formula, space group, method, smallest cell that fits Si(001) within 2% [Å²], strain at the best simple match to Si(001) [%]
BeZnGa4SnGeP8, Pmn21, r2SCAN, 148, 17.9